| formula | system | method | remark | reverse reaction barrier with respect to separately adsorbed products [eV] |
|---|---|---|---|---|
| reaction Ru(C6H6)(chd)* → Ru(cyclo[CCHCHCHCHCH])(chd)* + H* on Ru(0001) precovered with 7.5 CO per nm² | 1.59 nm² cell, chd: 1,3-cyclohexadiene | rev-vdW-DF2 | this method missed its lab check on clean surfaces' barriers; an adsorbate's ring lies on the surface, and has nearly left its metal | 2.59 |